Relaxed structures from a DFT study of Sc on Si's site at the Si core of the Frank partial of vacancy type in SiC (P63mc)

They can include metastable forms and reference structures, such as a clean host or a free molecule. Learned potentials proposed many of the starting structures, and made any amorphous part.

The defect in the dipole's cell (C360ScSi359, charge -1), relaxed in r2SCAN:
720
Lattice="15.9459 -19.0004 0.0069 16.0182 19.0004 0.1043 0 0 12.3107" pbc="T T T"
Si 19.471 -8.437 0.049
C 21.248 -9.005 0.053
Si 24.787 -8.068 0.065
C 14.196 -6.482 0.05
C 19.476 -6.549 0.073
Si 15.983 -5.927 0.069
Si 21.232 -5.872 0.076
C 16.032 -4.057 0.106
C 21.244 -4.006 0.096
C 10.711 -3.704 0.067
Si 17.796 -3.438 0.112
Si 12.551 -3.334 0.104
C 8.99 2.859 0.12
Si 21.253 3.992 0.147
C 10.689 5.595 0.117
Si 7.115 5.738 0.067
C 16.013 5.924 0.125
C 21.277 5.854 0.106
Si 12.459 6.366 0.12
Si 17.772 6.569 0.116
C 7.124 7.643 0.065
C 12.469 8.241 0.098
C 17.77 8.46 0.091
Si 10.659 8.67 0.088
Si 15.992 9.073 0.092
C 10.659 10.545 0.067
C 17.879 -1.565 0.152
C 12.696 -1.51 0.188
Si 10.984 -0.872 0.237
Si 16.139 -0.936 0.162
Si 21.372 -0.917 0.153
C 16.131 0.928 0.195
Si 14.395 1.547 0.209
Si 19.548 1.549 0.225
C 14.298 3.405 0.164
C 19.497 3.42 0.158
Si 10.736 3.738 0.155
Si 16.037 4.052 0.155
C 11.047 0.915 0.296
C 21.283 0.915 0.308
Si 9.225 1.02 0.399
Si 6.351 0.231 1.222
C 4.49 -0.356 1.343
C 25.262 0.472 1.34
C 7.999 -3.313 1.405
C 2.63 -2.901 1.443
Si 4.454 -2.305 1.416
Si 0.775 0.323 1.419
C 16.781 -16.746 1.466
C 18.617 -14.198 1.519
C 13.235 -14.009 1.499
Si 15.034 -13.473 1.511
Si 20.404 -13.521 1.548
C 15.043 -11.556 1.542
C 9.728 -11.082 1.517
Si 13.286 -10.81 1.536
C 7.944 -8.378 1.5
Si 11.514 -8.138 1.538
C 6.165 -5.67 1.475
Si 7.969 -5.219 1.461
Si 24.254 -1.117 1.535
C 30.881 -0.301 1.526
Si 27.198 0.63 1.461
C 6.348 2.283 1.478
Si 2.66 2.878 1.467
C 20.399 -11.592 1.575
Si 18.608 -10.994 1.563
C 18.596 -9.096 1.583
C 13.266 -8.919 1.555
C 23.917 -8.767 1.606
Si 16.83 -8.453 1.578
Si 22.114 -8.316 1.598
C 16.843 -6.565 1.605
C 22.106 -6.45 1.614
C 11.52 -6.257 1.556
Si 18.609 -5.937 1.616
Si 13.34 -5.827 1.592
Si 23.854 -5.728 1.603
C 18.644 -4.065 1.645
C 13.4 -3.979 1.639
C 23.801 -3.91 1.616
Si 20.396 -3.408 1.645
Si 9.817 -3.009 1.609
Si 25.469 -3.037 1.59
C 27.356 2.594 1.577
Si 29.19 3.058 1.572
Si 8.037 3.301 1.633
Si 23.88 3.808 1.576
C 8.028 5.21 1.619
C 23.932 5.657 1.588
Si 25.752 6.022 1.601
Si 9.777 6.087 1.648
Si 20.416 6.51 1.643
C 9.795 7.968 1.63
Si 7.979 8.361 1.609
C 15.126 8.413 1.635
C 20.418 8.393 1.621
Si 23.992 8.733 1.608
Si 13.331 8.931 1.632
Si 18.655 9.077 1.625
C 13.323 10.823 1.61
C 18.642 10.974 1.606
Si 11.513 11.282 1.606
Si 22.201 11.421 1.601
Si 16.856 11.63 1.604
C 11.498 13.181 1.594
C 16.842 13.55 1.584
Si 13.227 14.076 1.594
Si 18.635 14.174 1.576
Si 14.967 16.732 1.564
Si 15.185 -3.416 1.651
C 29.192 -3.02 1.68
C 15.282 -1.553 1.699
C 20.497 -1.546 1.685
Si 13.555 -0.916 1.725
Si 18.74 -0.939 1.695
Si 16.965 1.56 1.733
C 11.683 3.315 1.706
C 16.9 3.435 1.697
C 22.095 3.363 1.691
Si 13.414 3.984 1.698
Si 18.646 4.054 1.692
C 13.374 5.833 1.664
C 18.643 5.929 1.659
Si 15.128 6.53 1.659
C 9.953 -1.18 1.805
C 13.573 0.924 1.758
C 18.702 0.926 1.753
Si 11.833 1.502 1.809
Si 22.175 1.516 1.887
C 8.767 -0.069 2.046
C 7.283 -0.557 2.609
Si 24.483 1.281 2.829
Si 7.179 -2.507 2.898
C 1.716 -0.323 2.95
Si 3.56 0.305 2.914
C 14.038 -16.679 2.999
Si 15.869 -16.094 3.009
C 15.912 -14.165 3.045
Si 12.38 -13.28 3.044
Si 8.846 -7.841 3.039
C 8.833 -5.943 3.018
Si 5.311 -4.944 3.006
C 5.347 -3.001 2.966
C 28.06 -0.25 3.019
C 3.584 2.238 2.998
Si 5.401 2.905 3.026
Si 17.711 -13.554 3.061
C 17.716 -11.634 3.093
C 12.383 -11.367 3.07
Si 15.942 -10.963 3.087
Si 21.262 -10.891 3.123
Si 10.635 -10.556 3.06
C 15.935 -9.068 3.11
C 21.248 -9.004 3.133
C 10.6 -8.666 3.07
Si 14.179 -8.359 3.101
Si 19.471 -8.436 3.128
Si 24.797 -8.054 3.142
C 14.196 -6.482 3.128
C 24.794 -6.185 3.14
Si 15.982 -5.927 3.147
Si 10.661 -5.566 3.095
Si 26.525 -5.291 3.132
C 10.711 -3.703 3.145
C 26.487 -3.366 3.129
Si 22.977 -3.323 3.145
Si 28.178 -2.378 3.105
C 23.162 -1.425 3.109
Si 29.953 0.357 3.061
C 24.699 3.104 3.094
Si 26.541 3.359 3.116
C 5.381 4.867 3.08
C 26.597 5.276 3.14
Si 7.115 5.738 3.146
Si 23.074 6.336 3.139
C 7.123 7.643 3.145
C 23.076 8.212 3.145
C 10.66 10.546 3.146
C 21.304 10.85 3.143
C 15.979 10.969 3.148
Si 14.178 11.537 3.148
Si 19.537 11.588 3.141
C 14.156 13.458 3.136
C 19.529 13.507 3.119
Si 15.927 14.182 3.121
C 15.926 16.116 3.106
Si 17.731 16.749 3.088
C 19.476 -6.549 3.152
Si 21.231 -5.87 3.156
C 16.031 -4.057 3.184
C 21.239 -4.004 3.181
Si 17.796 -3.438 3.19
Si 12.551 -3.334 3.182
C 17.878 -1.565 3.23
Si 16.139 -0.936 3.24
Si 21.368 -0.915 3.229
C 8.99 2.858 3.198
C 14.298 3.405 3.242
C 19.496 3.421 3.235
Si 10.736 3.739 3.233
Si 21.252 3.992 3.225
Si 16.036 4.052 3.232
C 10.689 5.595 3.195
C 16.013 5.924 3.202
C 21.277 5.854 3.184
Si 12.459 6.366 3.198
Si 17.773 6.568 3.194
C 12.468 8.241 3.176
C 17.771 8.458 3.169
Si 10.658 8.669 3.166
Si 21.32 8.96 3.156
Si 15.993 9.071 3.169
C 12.696 -1.51 3.266
Si 10.984 -0.872 3.314
C 16.131 0.928 3.273
Si 14.395 1.547 3.287
Si 19.546 1.55 3.302
C 11.047 0.915 3.373
C 21.281 0.916 3.385
Si 9.225 1.02 3.477
Si 6.352 0.231 4.3
C 4.491 -0.356 4.42
C 25.258 0.463 4.42
C 16.778 -16.751 4.544
Si 7.97 -5.219 4.538
C 8 -3.313 4.482
C 2.636 -2.901 4.523
Si 4.458 -2.305 4.495
Si 0.782 0.322 4.498
Si 27.188 0.534 4.543
Si 2.659 2.877 4.545
C 18.615 -14.2 4.597
C 13.23 -14.026 4.576
Si 15.029 -13.482 4.589
Si 20.403 -13.522 4.625
C 15.04 -11.562 4.619
C 9.727 -11.083 4.596
Si 18.606 -10.997 4.64
Si 13.285 -10.813 4.614
C 13.266 -8.921 4.632
C 7.944 -8.378 4.578
Si 11.514 -8.138 4.615
C 11.52 -6.257 4.634
C 6.166 -5.67 4.553
Si 24.237 -1.11 4.614
C 30.888 -0.305 4.609
C 6.348 2.283 4.556
C 27.362 2.536 4.636
Si 29.184 3.033 4.648
Si 14.972 16.749 4.63
C 20.398 -11.592 4.653
C 18.596 -9.097 4.66
C 23.921 -8.758 4.681
Si 16.829 -8.454 4.656
Si 22.117 -8.312 4.675
C 16.842 -6.565 4.683
C 22.114 -6.444 4.69
Si 18.609 -5.937 4.694
Si 13.34 -5.827 4.669
Si 23.865 -5.719 4.679
C 18.642 -4.064 4.724
C 13.399 -3.979 4.716
C 23.839 -3.898 4.678
Si 15.184 -3.416 4.728
Si 20.392 -3.406 4.724
Si 9.818 -3.009 4.687
Si 25.498 -2.991 4.667
C 29.109 -2.944 4.665
Si 8.038 3.301 4.71
Si 23.879 3.806 4.654
C 8.028 5.21 4.697
C 23.931 5.656 4.666
C 13.374 5.833 4.742
C 18.643 5.929 4.737
Si 25.751 6.021 4.679
Si 9.776 6.088 4.726
Si 15.127 6.53 4.737
Si 20.416 6.51 4.721
C 9.794 7.969 4.708
Si 7.98 8.365 4.685
C 15.124 8.414 4.713
C 20.418 8.393 4.699
Si 23.992 8.733 4.685
Si 13.328 8.93 4.711
Si 18.655 9.076 4.703
C 13.319 10.824 4.689
C 18.643 10.974 4.684
Si 11.511 11.285 4.682
Si 22.201 11.42 4.679
Si 16.858 11.629 4.682
C 11.496 13.197 4.671
C 16.846 13.55 4.662
Si 13.221 14.073 4.66
Si 18.639 14.174 4.654
C 15.282 -1.553 4.777
C 20.496 -1.545 4.763
Si 13.555 -0.916 4.803
Si 18.739 -0.938 4.773
C 13.573 0.924 4.836
C 18.702 0.927 4.831
Si 16.965 1.56 4.811
C 11.683 3.315 4.784
C 16.9 3.435 4.775
C 22.094 3.362 4.768
Si 13.414 3.984 4.776
Si 18.645 4.054 4.77
C 9.953 -1.18 4.883
Si 11.832 1.502 4.887
Si 22.174 1.516 4.962
C 8.767 -0.069 5.123
C 7.283 -0.557 5.687
Si 24.484 1.278 5.908
C 5.35 -3.001 6.043
Si 7.181 -2.507 5.976
C 1.716 -0.324 6.028
Si 3.561 0.304 5.993
C 14.037 -16.686 6.079
Si 15.868 -16.097 6.089
C 15.91 -14.168 6.123
Si 17.709 -13.556 6.139
Si 12.379 -13.287 6.12
C 12.381 -11.372 6.147
Si 10.635 -10.556 6.136
C 10.601 -8.665 6.147
Si 8.846 -7.841 6.117
C 8.833 -5.943 6.095
Si 5.313 -4.944 6.084
C 28.056 -0.265 6.112
Si 29.956 0.355 6.146
C 3.583 2.237 6.075
Si 5.401 2.905 6.103
C 17.714 -11.636 6.171
Si 15.941 -10.965 6.164
Si 21.262 -10.89 6.2
C 15.934 -9.069 6.186
C 21.249 -9.002 6.208
Si 14.178 -8.359 6.178
Si 19.472 -8.436 6.205
Si 24.797 -8.05 6.22
C 14.196 -6.482 6.206
C 19.479 -6.548 6.228
C 24.797 -6.18 6.218
Si 15.982 -5.927 6.224
Si 21.235 -5.869 6.231
Si 10.662 -5.566 6.172
Si 26.523 -5.279 6.214
C 10.711 -3.703 6.223
Si 22.992 -3.321 6.215
C 26.489 -3.349 6.208
Si 28.157 -2.343 6.179
C 23.162 -1.424 6.189
C 24.698 3.1 6.17
Si 26.544 3.335 6.184
C 5.38 4.867 6.157
C 26.598 5.262 6.21
Si 7.115 5.739 6.222
Si 23.073 6.337 6.215
C 7.124 7.645 6.221
C 23.075 8.212 6.222
C 17.769 8.46 6.247
Si 10.658 8.671 6.244
Si 21.32 8.96 6.233
Si 15.991 9.073 6.247
C 10.661 10.55 6.222
C 21.304 10.85 6.221
C 15.975 10.974 6.225
Si 14.174 11.542 6.222
Si 19.538 11.588 6.219
C 14.15 13.481 6.203
C 19.531 13.507 6.196
Si 15.929 14.183 6.196
C 15.906 16.114 6.173
Si 17.727 16.749 6.16
C 16.029 -4.057 6.261
C 21.25 -4.002 6.252
Si 17.793 -3.437 6.267
Si 12.551 -3.334 6.26
C 17.878 -1.564 6.308
C 12.696 -1.51 6.343
Si 16.139 -0.936 6.318
Si 21.367 -0.915 6.308
C 8.99 2.858 6.276
C 14.298 3.405 6.32
C 19.496 3.421 6.313
Si 10.736 3.738 6.311
Si 21.251 3.992 6.303
Si 16.036 4.053 6.31
C 10.689 5.595 6.273
C 16.013 5.924 6.28
C 21.276 5.854 6.262
Si 12.458 6.366 6.276
Si 17.772 6.569 6.272
C 12.467 8.241 6.254
Si 10.984 -0.872 6.392
C 16.131 0.928 6.351
Si 14.395 1.547 6.365
Si 19.547 1.55 6.38
C 11.047 0.915 6.451
C 21.283 0.916 6.463
Si 9.226 1.02 6.555
Si 6.352 0.231 7.378
C 4.492 -0.356 7.498
C 25.259 0.464 7.5
C 16.779 -16.75 7.622
C 6.166 -5.67 7.631
Si 7.97 -5.218 7.616
C 8 -3.313 7.561
C 2.636 -2.901 7.595
Si 4.458 -2.305 7.57
Si 0.783 0.323 7.578
Si 27.189 0.537 7.634
C 6.348 2.283 7.633
Si 2.659 2.877 7.623
C 18.615 -14.2 7.674
C 13.23 -14.025 7.653
Si 15.029 -13.482 7.667
Si 20.403 -13.522 7.702
C 15.04 -11.562 7.697
C 20.398 -11.592 7.729
C 9.727 -11.082 7.67
Si 18.606 -10.997 7.717
Si 13.285 -10.812 7.69
C 18.596 -9.097 7.736
C 13.266 -8.92 7.709
Si 16.829 -8.454 7.732
C 7.944 -8.378 7.655
Si 11.514 -8.138 7.693
C 11.52 -6.257 7.711
Si 13.34 -5.827 7.747
C 29.108 -2.94 7.705
Si 24.238 -1.108 7.696
C 30.889 -0.305 7.689
C 27.362 2.538 7.712
Si 29.184 3.034 7.728
Si 23.878 3.808 7.73
C 23.931 5.657 7.741
C 11.496 13.199 7.745
C 16.845 13.55 7.737
Si 13.221 14.076 7.739
Si 18.639 14.174 7.73
Si 14.972 16.751 7.709
C 23.921 -8.758 7.757
Si 22.117 -8.312 7.752
C 16.843 -6.565 7.759
C 22.115 -6.444 7.767
Si 18.609 -5.937 7.769
Si 23.865 -5.718 7.759
C 18.642 -4.064 7.797
C 13.399 -3.979 7.794
C 23.84 -3.898 7.754
Si 15.184 -3.416 7.806
Si 20.393 -3.406 7.796
Si 9.818 -3.009 7.765
Si 25.5 -2.989 7.754
C 20.497 -1.544 7.841
Si 8.038 3.301 7.788
C 22.094 3.364 7.845
Si 18.646 4.054 7.847
C 8.028 5.21 7.774
C 13.374 5.833 7.819
C 18.643 5.93 7.814
Si 25.751 6.022 7.75
Si 9.776 6.088 7.803
Si 15.127 6.53 7.815
Si 20.416 6.51 7.798
C 9.794 7.969 7.784
Si 7.98 8.365 7.762
C 15.124 8.414 7.791
C 20.418 8.393 7.776
Si 23.992 8.733 7.762
Si 13.328 8.931 7.787
Si 18.655 9.077 7.781
C 13.319 10.825 7.763
C 18.643 10.974 7.761
Si 11.51 11.286 7.758
Si 22.201 11.421 7.757
Si 16.857 11.63 7.76
C 15.282 -1.553 7.855
Si 13.555 -0.916 7.881
Si 18.739 -0.938 7.851
C 13.573 0.924 7.914
C 18.702 0.927 7.909
Si 16.965 1.56 7.889
C 11.683 3.315 7.862
C 16.9 3.435 7.853
Si 13.414 3.984 7.853
C 9.953 -1.18 7.96
Si 11.833 1.502 7.965
Si 22.176 1.517 8.042
C 8.767 -0.069 8.201
C 7.283 -0.557 8.764
Si 24.488 1.284 8.988
C 5.347 -3.001 9.121
Si 7.18 -2.507 9.054
C 1.717 -0.322 9.106
Si 3.561 0.305 9.071
C 14.039 -16.678 9.158
Si 15.87 -16.093 9.168
C 15.912 -14.164 9.201
Si 17.711 -13.554 9.217
Si 12.38 -13.278 9.195
C 17.716 -11.634 9.248
C 12.383 -11.366 9.224
Si 15.942 -10.962 9.241
Si 10.635 -10.556 9.213
C 10.6 -8.666 9.225
Si 8.846 -7.841 9.194
C 8.833 -5.942 9.173
Si 10.661 -5.566 9.25
Si 5.311 -4.944 9.162
C 28.059 -0.244 9.199
Si 29.954 0.36 9.229
C 3.585 2.238 9.153
Si 5.401 2.905 9.181
C 24.699 3.107 9.245
C 5.381 4.867 9.234
C 15.926 16.117 9.24
Si 17.731 16.75 9.233
Si 21.262 -10.891 9.276
C 15.935 -9.068 9.263
C 21.248 -9.004 9.284
Si 14.179 -8.359 9.255
Si 19.472 -8.436 9.281
Si 24.797 -8.053 9.298
C 14.196 -6.482 9.283
C 19.476 -6.549 9.304
C 24.795 -6.184 9.296
Si 15.982 -5.927 9.301
Si 21.232 -5.87 9.307
Si 26.525 -5.288 9.297
C 16.031 -4.057 9.339
C 21.24 -4.004 9.323
C 10.711 -3.703 9.301
Si 17.796 -3.438 9.344
C 26.489 -3.363 9.289
Si 12.551 -3.334 9.338
Si 22.979 -3.323 9.286
Si 28.178 -2.367 9.257
C 23.165 -1.424 9.269
Si 26.541 3.366 9.252
C 26.596 5.281 9.28
Si 7.115 5.738 9.299
C 21.277 5.854 9.339
Si 23.074 6.337 9.293
Si 17.773 6.568 9.349
C 7.123 7.643 9.297
C 12.468 8.242 9.331
C 23.076 8.212 9.3
C 17.771 8.459 9.324
Si 10.658 8.67 9.321
Si 21.32 8.96 9.311
Si 15.993 9.072 9.325
C 10.661 10.547 9.298
C 21.304 10.85 9.298
C 15.978 10.97 9.302
Si 14.177 11.539 9.295
Si 19.537 11.588 9.296
C 14.154 13.463 9.271
C 19.529 13.507 9.274
Si 15.927 14.184 9.271
C 17.879 -1.565 9.385
C 12.696 -1.51 9.421
Si 16.139 -0.936 9.396
Si 21.371 -0.914 9.387
C 16.131 0.928 9.428
Si 14.395 1.547 9.442
C 8.99 2.858 9.353
C 14.298 3.405 9.397
C 19.496 3.421 9.391
Si 10.736 3.739 9.388
Si 21.252 3.992 9.38
Si 16.036 4.053 9.388
C 10.689 5.595 9.35
C 16.013 5.924 9.358
Si 12.459 6.367 9.354
Si 10.984 -0.872 9.47
C 11.047 0.915 9.529
C 21.284 0.917 9.542
Si 19.548 1.55 9.458
Si 9.225 1.02 9.632
Si 6.351 0.231 10.456
C 7.999 -3.313 10.638
Si 4.454 -2.305 10.649
C 4.49 -0.356 10.576
C 25.266 0.475 10.577
C 16.783 -16.746 10.7
C 13.235 -14.007 10.729
Si 15.034 -13.472 10.744
C 9.728 -11.081 10.749
C 7.944 -8.378 10.733
C 6.165 -5.67 10.708
Si 7.969 -5.219 10.694
C 29.188 -3.004 10.696
C 2.63 -2.901 10.675
Si 0.777 0.324 10.656
Si 27.202 0.633 10.709
C 6.348 2.283 10.711
Si 2.661 2.878 10.7
C 18.617 -14.198 10.751
Si 20.404 -13.521 10.78
C 15.043 -11.555 10.775
C 20.399 -11.592 10.807
Si 18.608 -10.994 10.794
Si 13.286 -10.809 10.768
C 18.596 -9.095 10.813
C 13.266 -8.919 10.787
C 23.917 -8.767 10.831
Si 16.83 -8.453 10.809
Si 22.114 -8.316 10.829
Si 11.514 -8.138 10.771
C 16.843 -6.565 10.837
C 22.106 -6.45 10.842
C 11.52 -6.257 10.789
Si 18.609 -5.937 10.847
Si 13.34 -5.827 10.825
Si 23.855 -5.727 10.835
C 23.803 -3.909 10.817
Si 9.817 -3.009 10.843
Si 25.473 -3.035 10.835
Si 24.256 -1.114 10.774
C 30.886 -0.298 10.769
C 27.357 2.602 10.767
Si 29.189 3.06 10.803
Si 23.88 3.809 10.808
C 23.932 5.658 10.819
Si 25.752 6.024 10.829
Si 7.979 8.361 10.838
Si 23.992 8.733 10.84
C 13.322 10.824 10.841
C 18.642 10.975 10.839
Si 11.513 11.283 10.834
Si 22.201 11.421 10.834
Si 16.856 11.63 10.837
C 11.497 13.184 10.823
C 16.842 13.551 10.815
Si 13.224 14.085 10.808
Si 18.635 14.174 10.808
Si 14.968 16.738 10.775
C 18.644 -4.065 10.876
C 13.4 -3.979 10.872
Si 15.185 -3.417 10.884
Si 20.396 -3.407 10.875
C 15.282 -1.553 10.932
C 20.498 -1.546 10.919
Si 18.74 -0.939 10.929
Si 8.037 3.301 10.865
C 11.683 3.315 10.939
C 16.9 3.435 10.93
C 22.095 3.364 10.923
Si 13.414 3.984 10.931
Si 18.646 4.054 10.925
C 8.028 5.21 10.851
C 13.374 5.833 10.897
C 18.643 5.929 10.892
Si 9.777 6.088 10.881
Si 15.128 6.53 10.893
Si 20.416 6.51 10.876
C 9.795 7.968 10.862
C 15.126 8.413 10.868
C 20.418 8.393 10.854
Si 13.33 8.932 10.866
Si 18.655 9.077 10.858
C 9.953 -1.18 11.038
Si 13.555 -0.916 10.958
C 13.573 0.924 10.991
C 18.703 0.926 10.987
Si 11.832 1.502 11.042
Si 16.966 1.56 10.967
Si 22.177 1.517 11.121
C 8.766 -0.069 11.279
C 7.282 -0.557 11.842
Si 7.179 -2.507 12.131
Si 3.558 0.304 12.148
Si 24.483 1.284 12.063
C 14.065 -16.632 12.234
Si 15.88 -16.072 12.244
Si 5.31 -4.944 12.239
C 5.346 -3.001 12.199
C 1.714 -0.324 12.184
C 3.584 2.238 12.231
C 15.922 -14.149 12.278
Si 17.716 -13.546 12.294
Si 12.382 -13.276 12.275
C 17.719 -11.629 12.326
C 12.383 -11.364 12.302
Si 15.944 -10.961 12.32
Si 10.636 -10.555 12.292
C 15.936 -9.066 12.342
C 10.6 -8.665 12.303
Si 14.179 -8.358 12.334
Si 8.846 -7.841 12.272
C 8.833 -5.942 12.251
Si 10.661 -5.566 12.328
Sc 28.063 -2.2 12.347
C 23.167 -1.427 12.344
C 28.076 0.051 12.253
Si 29.947 0.425 12.296
Si 5.401 2.905 12.259
C 24.701 3.107 12.325
Si 26.543 3.364 12.338
C 5.381 4.867 12.312
C 15.907 16.111 12.328
Si 17.721 16.748 12.316
Si 21.262 -10.891 12.355
C 24.773 -6.215 12.374
Si 26.491 -5.329 12.371
C 26.337 -3.507 12.368
Si 22.985 -3.326 12.371
C 26.599 5.279 12.366
Si 23.075 6.337 12.371
C 23.076 8.212 12.378
Si 21.32 8.96 12.389
C 21.304 10.85 12.376
C 15.976 10.973 12.38
Si 14.174 11.546 12.376
Si 19.536 11.588 12.374
C 14.15 13.477 12.357
C 19.528 13.507 12.352
Si 15.923 14.184 12.351
